Computed values

Task: estimate the hybrid DFT (HSE06) result for the (110) surface of Ga1 Nb1 O4 (space group I4_1md) (9.3 Å slab).
Answer: computed band gap 4.2 eV

Q: What does BEEF-vdW give for Au2 Bi1 Mg1 (space group P4/mmm)?
A: The computed band gap is 0.0 eV.

Q: What does hybrid DFT (HSE06) give for C2 O1 Zr4 (space group C2/m)?
A: The computed band gap is 0.0 eV.

Task: estimate the hybrid DFT (HSE06) result for the (110) surface of F6 Fe1 Fr3 (space group Fm-3m) (13.5 Å slab).
Answer: computed band gap 5.1 eV

Q: What does HSE06+D3(BJ) give for Mo3 S5 Se5 Ta2 (space group Cm)?
A: The computed band gap is 0.0 eV.

Q: What does revTPSS give for WInO4 (space group C2/m)?
A: The computed band gap is 0.8 eV.

Q: What does hybrid DFT (HSE06) give for Sc3RhCu2 (space group P-3m1)?
A: The computed band gap is 0.0 eV.

Q: What does hybrid DFT (HSE06) give for H1 Lu1 O1 Se1 (space group P2_1/m)?
A: The computed band gap is 3.2 eV.

Q: What does hybrid DFT (HSE06) give for Al4 Co3 Cu1 (space group P4/mmm)?
A: The computed band gap is 0.0 eV.

Task: estimate the hybrid DFT (HSE06) result for the (10-10) surface of V2 W1 (space group P-3m1) (11.0 Å slab).
Answer: computed band gap 0.0 eV

Q: What does hybrid DFT (HSE06) give for a (001)-cut slab of Pd1 Yb1 Zn1 (thickness ≈ 8 Å, La substituted for the outermost Yb)?
A: The computed band gap is 0.0 eV.

Task: estimate the hybrid DFT (HSE06) result for the (001) surface of Au1 La1 (space group Pnma) (8.9 Å slab).
Answer: computed band gap 0.0 eV

Task: estimate the DFT (PBEsol) result for a (100)-cut slab of Ba1 Bi1 Cd1 F1 (~9 Å thick, indexed on the ordered crystal's axes, outermost Bi replaced by As).
Answer: computed band gap 0.5 eV

Task: estimate the DFT (LDA) result for Al1 Cu4 Zn4 (space group I4/mmm).
Answer: computed band gap 0.0 eV

Q: What does hybrid DFT (HSE06) give for the (100) surface of Au1 Ca1 Ga1 (space group C2/m) (7.7 Å slab)?
A: The computed band gap is 0.0 eV.

Task: estimate the HISS result for the (10-10) surface of Au1 Cu1 O2 (space group P6_3/mmc) (12.9 Å slab).
Answer: computed band gap 0.0 eV